First-principles data

SrCaLaSbO$_{6}$ [Pc]; r2SCAN; hole mass (along b): 4.6 m_e; hole mass (along a): 5.3 m_e; hole mass (normal to the ab plane): 11 m_e
C$_{17}$H$_{17}$N$_{3}$OS [P$\bar{1}$]; r2SCAN+rVV10; energy above hull: 219 meV/atom; cohesive energy: 4.94 eV/atom; density: 1.42 g/cm³
TiBi [P63/mmc]; r2SCAN; resistivity times mean free path along worst axis: 54.2 ×10⁻¹⁶ Ω m²
Na$_{2}$(SH)(SeH) [Pmc2$_{1}$]; r2SCAN; energy of formation: -0.75 eV per atom
Pm$_{3}$OSF$_{5}$ [Pm]; r2SCAN; electron mass (along b): 0.38 m_e; electron mass (along a): 1.1 m_e; electron mass (normal to the ab plane): 1.2 m_e
CsSm2CuS4 [Cmcm]; r2SCAN+rVV10; energy of formation: -1.92 eV per atom
C$_{20}$H$_{20}$N$_{4}$O$_{18}$Tb$_{2}$ [P$\bar{1}$]; r2SCAN+rVV10; bulk over shear modulus: 2.14; longitudinal sound speed: 4.17 km/s; transverse sound speed: 2.24 km/s; mean sound speed: 2.50 km/s; Debye temperature: 356 K; minimum lattice thermal conductivity: 1.1 W/(m K)
C$_{20}$H$_{14}$O$_{10}$Zn [P$\bar{1}$]; r2SCAN+rVV10; distance to the next valence band: 0.00 eV
Ba2Pd4GaSn3 [P-4m2]; r2SCAN; states at Fermi level with spin-orbit coupling: 0.64 per eV per atom
Fr$_{2}$Cu$_{2}$VTe$_{4}$ [C222]; r2SCAN+rVV10; field gradient Vzz (Te): 10.9 ×10²¹ V/m²; field gradient's asymmetry (Te): 0.48
Ra$_{3}$Sc$_{2}$UO$_{9}$ [P$\bar{3}$m1]; r2SCAN; r2SCAN gap without the coupling: 1.93 eV
C10H14LiN5O3 [P-1]; r2SCAN+rVV10; elastic constant (C45): 0.5 GPa; elastic constant (C46): -0.6 GPa; elastic constant (C56): -0.2 GPa
VMnFe [P3m1]; r2SCAN (remark: metallic, and in good metals electrons carry most of the heat); bulk over shear modulus: 1.56; longitudinal sound speed: 5.50 km/s; transverse sound speed: 3.23 km/s; mean sound speed: 3.58 km/s; Debye temperature: 460 K; minimum lattice thermal conductivity: 1.2 W/(m K)
(N$_{2}$H$_{6}$)(HPO$_{3}$F)$_{2}$ [C2/c]; r2SCAN+rVV10; mean electron mass: 0.70 electron masses
CaNi$_{2}$B [P6$_{2}$22]; r2SCAN; field gradient Vzz (Ca): -1.43 ×10²¹ V/m²; field gradient's asymmetry (Ca): 0.14; quadrupole coupling size (Ca): 1.41 MHz; highest NQR line (Ca): 0.302 MHz; field gradient Vzz (Ni): -3.09 ×10²¹ V/m²; field gradient's asymmetry (Ni): 0.15
MgIn$_{8}$ [I4/mmm]; r2SCAN; electrons per atom (filled shells, In 5s): 1.3; band centre from the Fermi level (filled shells, In 5s): -4.62 eV; electrons per atom (filled shells, In 5p): 1.8; band centre from the Fermi level (filled shells, In 5p): -3.58 eV
LaPd$_{2}$SnSb [P4/nmm]; r2SCAN; energy of formation: -0.96 eV per atom
LaRh$_{2}$AsP [P4/nmm]; r2SCAN; states at the Fermi level per eV per atom of its element (La 5d): 0.48; states at the Fermi level per eV per atom of its element (La 4f): 0.089; states at the Fermi level per eV per atom of its element (Rh 4d): 0.55; states at the Fermi level per eV per atom of its element (As 4s): 0.014; states at the Fermi level per eV per atom of its element (As 4p): 0.36; states at the Fermi level per eV per atom of its element (P 3p): 0.21
potassium iodate [R3c]; HSE06; calculated band gap: 4.08 eV [measured: KIO3 (P1): optical gap = 4.02 eV (single crystal, 298 K, optical absorption edge)]
Al7S10 [R32]; r2SCAN; bulk modulus: 26 GPa
Pu$_{3}$HfO$_{7}$ [Cmcm]; r2SCAN+U; net moment: 0.00 μB per atom
BaBiGaO$_{4}$ [P2$_{1}$/m]; r2SCAN; field gradient Vzz (Ba): -10.4 ×10²¹ V/m²; field gradient's asymmetry (Ba): 0.24; quadrupole coupling size (Ba): 59.6 MHz; highest NQR line (Ba): 30.1 MHz; field gradient Vzz (Bi): -59.0 ×10²¹ V/m²; field gradient's asymmetry (Bi): 0.05
K$_{2}$Cd$_{2}$IrO$_{6}$ [C2/m]; r2SCAN shifted to the HSE06 gap; refractive index at long wavelengths: 2.51; electronic permittivity: 6.29; refractive index at 589 nm: 3.30; birefringence at long wavelengths: 0.757; birefringence at 589 nm: 1.672; onset of direct absorption at 1 per μm: 1.64 eV
CoGa$_{2}$F$_{9}$ [C2/m]; r2SCAN+U; mean Bader basin volume (Co): 7.1 Å³; mean Bader basin volume (Ga): 6.3 Å³; mean Bader basin volume (F): 14.6 Å³
Ca$_{3}$La [R$\bar{3}$m]; r2SCAN; nearest neighbours (Ca–Ca): 3.85 Å; nearest neighbours (La–La): 3.85 Å
NiGeS [Pca2$_{1}$]; r2SCAN; elastic constant (C11): 273 GPa; elastic constant (C12): 52.9 GPa; elastic constant (C13): 51.1 GPa; elastic constant (C22): 279 GPa; elastic constant (C23): 44.1 GPa; elastic constant (C33): 279 GPa
C$_{10}$H$_{14}$BrN$_{3}$O$_{2}$ [Cc]; r2SCAN+rVV10; distance to the next valence band: 0.00 eV
Ca$_{2}$PdO$_{4}$ [Pbam]; r2SCAN + spin-orbit coupling; valence spin splitting: 0.00 meV; valence spin splitting coefficient α: 0.00 eV Å; conduction spin splitting: 0.00 meV; conduction spin splitting coefficient α: 0.00 eV Å
CeNiSn [P63/mmc]; r2SCAN; energy of formation: -0.57 eV per atom
cubic germanium monosulfide [Fm$\bar{3}$m]; r2SCAN; energy of formation: -0.14 eV per atom [measured: GeS (Pnma): formation enthalpy = -69 kJ/mol, or -0.358 eV/atom (298 K)]
LiMoO$_{2}$(AsO$_{4}$) [Pna2$_{1}$]; r2SCAN; energy of formation: -1.86 eV per atom
Sr3Sc2O5Te [P4/mmm]; r2SCAN; electron density of states mass: 0.53 m_e; effective density of conduction states at 300 K: 9.6e+18 per cm³; distance to the next conduction band: 0.16 eV; hole mass: 0.69 m_e; hole density of states mass: 3.9 m_e; effective density of valence states at 300 K: 2e+20 per cm³